First-principles data

[r2SCAN meta-GGA] Ga-Sn compound GaSn₅ [Cmmm]: bulk resistivity times mean free path along the axis where the product is largest = 7.80 ×10⁻¹⁶ Ω m²
[r2SCAN meta-GGA] NiSbAs [Pmn2₁]: bulk resistivity times mean free path along the axis where the product is largest = 19.0 ×10⁻¹⁶ Ω m²
[r2SCAN meta-GGA] Ba-Ca compound Ba₅Ca₆ [Immm]: bulk resistivity times mean free path along the axis where the product is largest = 91.1 ×10⁻¹⁶ Ω m², spin polarization of the current = -17 %
[r2SCAN meta-GGA] Co-Pt compound Co₅Pt [P6̄2m]: bulk resistivity times mean free path along the axis where the product is largest = 8.93 ×10⁻¹⁶ Ω m², spin polarization of the current = 50 %
[r2SCAN meta-GGA] Ba-Pt-In compound BaPtIn₄ [Cmcm]: bulk resistivity times mean free path along the axis where the product is largest = 31.5 ×10⁻¹⁶ Ω m²
[r2SCAN meta-GGA] BaSr [Cmmm]: bulk resistivity times mean free path along the axis where the product is largest = 59.9 ×10⁻¹⁶ Ω m², spin polarization of the current = 17 %
[r2SCAN meta-GGA] Ti-Zn compound Ti₅Zn [Cmmm]: bulk resistivity times mean free path along the axis where the product is largest = 32.2 ×10⁻¹⁶ Ω m²
[r2SCAN meta-GGA] La-Pt-Sn compound LaPtSn₂ [Immm]: bulk resistivity times mean free path along the axis where the product is largest = 41.1 ×10⁻¹⁶ Ω m²
[r2SCAN meta-GGA] V₈C₃N₂ [C2/m]: bulk resistivity times mean free path along the axis where the product is largest = 16.4 ×10⁻¹⁶ Ω m²
[r2SCAN meta-GGA] Ti-Nb-Ru compound Ti₂NbRu₃ [P4/mmm]: bulk resistivity times mean free path along the axis where the product is largest = 29.4 ×10⁻¹⁶ Ω m²
[r2SCAN meta-GGA] YPd2Au8 [C2/m]: bulk resistivity times mean free path along the axis where the product is largest = 19.8 ×10⁻¹⁶ Ω m²
[r2SCAN meta-GGA] Cr-Co-Rh compound CrCoRh₆ [P4/mmm]: bulk resistivity times mean free path along the axis where the product is largest = 7.11 ×10⁻¹⁶ Ω m²